DFT results

## Cr<sub>6</sub>MnCoSn<sub>4</sub> (I4mm)
r2SCAN results
remark: doubtful: it includes the strain energy of another functional's geometry
ΔH<sub>f</sub>: 0.41 eV atom⁻¹

## BaBe<sub>2</sub>As<sub>2</sub> (I4/mmm)
PBEsol results
ΔH<sub>f</sub>: -0.65 eV atom⁻¹

## TiTa<sub>2</sub>Ge<sub>2</sub>Si<sub>4</sub> (C222)
r2SCAN results
ΔH<sub>f</sub>: -0.41 eV atom⁻¹

## Co<sub>2</sub>AlRu<sub>3</sub>Cu<sub>2</sub> (I4mm)
r2SCAN results
ΔH<sub>f</sub>: 0.06 eV atom⁻¹